Simulation summary

A Zn atom (bonded to 4 O at 1.90 to 1.97 Å) in amorphous ternary oxide containing gallium and zinc in a mole ratio of 2 to 1 (non-defective cell, melt-quench realization 7) was studied in HSE06 on r2SCAN geometries (remark: such values missed their lab check; a learned potential made the glass), where its C_Q(⁶⁷Zn) equals 16.5 MHz.
Within r2SCAN on HSE06 geometries, Ru on Al's site in alpha-Al2O3 (R-3c) (charge +1, spin 1, about C1 symmetry, nucleus: O with 3 Al at 1.86 to 2.02 Å and 1 Ru at 1.95 Å, 1.95 Å from the atom with the most spin) is found to have an atomic spin population (Voronoi partitioning) of 0.091 electrons.
Within RPBE//r2SCAN+rVV10, the ligand transfer F* + HBr → Br* + HF, which hands Br to a top Si atom (originally bonded to 3 N and 1 F) on (0001)-oriented β-Si3N4 with a mixed surface termination of F (6.0 per nm²) and NH (6.0 per nm²) (surface area of 1.50 nm² per cell) (remark: not checked against measurements) is found to have an initial-state adsorption energy E_ads (negative values indicate binding) of 0.11 eV, an energy change of reaction, separated reactants to products after desorption of 0.79 eV, an energy of reaction from the isolated reactants to the adsorbed products, without desorption of 0.87 eV and an E_des of the gaseous product of -0.08 eV.
Mo substituting for Ru at the coincidence interface of RuAl(110) with Si-terminated 3C-SiC(111) (substituting for Ru 0.8 Å from the interface plane, one solute atom per 1.64 nm², matched at 13:20 surface cells, rotated by 16.1°, SiC strained by 0.8% and -1.3%) was studied in r²SCAN (remark: not checked against measurements; an idealized interface, with no sites tried inside the SiC; the host has moments that may be an artifact), where its bulk-to-segregation-site energy difference for the solute, substitutional in bulk RuAl as reference (negative = exothermic segregation) equals -0.05 eV.